Calculated properties

1. rhombohedral yttrium orthoaluminate (R-3c), under uniaxial strain of -2.4% in the [0001] direction: PET-OMat-S (machine-learned potential) lowest ω_opt(Γ) (< 0 if imaginary) 74.36 1/cm
2. tetragonal S₂TeZn₃ (I-4m2): DFT (PBE) lowest ω_opt(Γ) (< 0 if imaginary) 60.18 1/cm
3. trigonal HgMg₂Se₃ (P-3m1): RPBE lowest ω_opt(Γ) (< 0 if imaginary) -36.23 1/cm
4. B2 CuPd (Pm-3m), -1% biaxial strain in the (001) plane: AM05 lowest ω_opt(Γ) (< 0 if imaginary) 230.1 1/cm
5. orthorhombic HfO₄W (Cmmm): PET-OMat-S (machine-learned potential) (remark: doubtful: it relaxed to a cell whose proportions differ from the given one's by over 8%) lowest ω_opt(Γ) (< 0 if imaginary) -365.4 1/cm
6. orthorhombic ordered ZrSi₀.₅Ge₀.₅ (Pmmm): MACE-MPA-0 (machine-learned potential) lowest ω_opt(Γ) (< 0 if imaginary) 78.25 1/cm
7. trigonal AgAsClIn (P3m1), ε_biax = +2% in the (0001) plane, all other strains zero: DFT (PBEsol) lowest ω_opt(Γ) (< 0 if imaginary) 22.35 1/cm
8. trigonal ordered Ge₀.₇₅Si₀.₂₅ (P3m1), under uniaxial strain of -1.5% in the [0001] direction: DFT (PBEsol) lowest ω_opt(Γ) (< 0 if imaginary) 49.17 1/cm
9. rhombohedral Bi₂GeTe₄ (R-3m), external pressure of 2 GPa: GFN1-xTB (tight binding) lowest ω_opt(Γ) (< 0 if imaginary) -147.5 1/cm
10. trigonal Al₂NP (P3m1), +2.25% shear, axes [0001] and [1-100]: DFT (r2SCAN) lowest ω_opt(Γ) (< 0 if imaginary) 159.5 1/cm
11. monoclinic ordered ZrSi₀.₇₅Ge₀.₂₅ (P2/m): PET-MAD-S 1.6 (machine-learned potential) lowest ω_opt(Γ) (< 0 if imaginary) -134.2 1/cm
12. trigonal C₃Ge₃Si₅Sn (P3m1): GFN1-xTB (tight binding) lowest ω_opt(Γ) (< 0 if imaginary) 42.37 1/cm
13. tetragonal HgMg₂Se₄Zn (P4mm): DFT (r2SCAN) lowest ω_opt(Γ) (< 0 if imaginary) -57.57 1/cm
14. trigonal AlGaNSb (P3m1): DFT (PBEsol) lowest ω_opt(Γ) (< 0 if imaginary) 41.55 1/cm
15. SnSi4Ge5 (I-4m2): DFT (PBE) lowest ω_opt(Γ) (< 0 if imaginary) 52.12 1/cm
16. cubic I₆NaPtRb (F-43m): PET-OMat-S (machine-learned potential) lowest ω_opt(Γ) (< 0 if imaginary) -68.86 1/cm
17. rhombohedral zinc metasilicate (R32): rigid-ion Morse (force field) lowest ω_opt(Γ) (< 0 if imaginary) 146.2 1/cm
18. cubic MnNi₂Si (Fm-3m): MACE-MPA-0 (machine-learned potential) lowest ω_opt(Γ) (< 0 if imaginary) 187.1 1/cm
19. molybdenum disulphide, isolated sheet, uniaxial ε = +3% along the shortest lattice translation: PW91 lowest ω_opt(Γ) (< 0 if imaginary) 268.2 1/cm
20. ZrLiPb2 (P4/nmm): PET-MAD-S 1.6 (machine-learned potential) lowest ω_opt(Γ) (< 0 if imaginary) 36.67 1/cm
21. orthorhombic MoO₉W₂ (Cmmm): DFT (PBEsol) lowest ω_opt(Γ) (< 0 if imaginary) -397.2 1/cm
22. monoclinic AlGaIn₂O₆ (Cm): DFT (PBE) lowest ω_opt(Γ) (< 0 if imaginary) 59.06 1/cm
23. orthorhombic ordered Si₀.₅Ge₀.₅ (Pmm2), under biaxial strain of +1.6% in the (001) plane: PET-OMat-S (machine-learned potential) lowest ω_opt(Γ) (< 0 if imaginary) 98.60 1/cm
24. cubic Al₆La (Pm-3m): DFT (PBEsol) lowest ω_opt(Γ) (< 0 if imaginary) -100.0 1/cm